Formula & System & Method & Remark & Quadrupole coupling C_Q of ¹⁷O [MHz] \\
\hline
non-crystalline Ga-Zn oxide of metal composition Ga:Zn = 2:1 & O atom (bonded to 1 Ga and 2 Zn; 2.99 Å from the defect) at an O vacancy holding one H (charge +1; as H on metal; the missing O was bonded to 3 Ga; nearest metals Ga at 1.8 Å, Ga at 1.9 Å, Ga at 2.8 Å, Ga at 3.5 Å and Ga at 3.7 Å) & LAK on r2SCAN geometries & such values missed their lab check; a learned potential made the glass; includes a lasting rearrangement of the glass & -4.01 \\